Simulation summary

(10-10)-oriented YZrP2 surface in #166, 5.5-Å-thick slab by PET-OMat-S (machine-learned potential) => surface energy 1.68 J/m2
CaPtGe in Imm2, (100) surface, 6.5 Å film by PET-OMAD-S (machine-learned potential) => surface energy 1.11 J/m2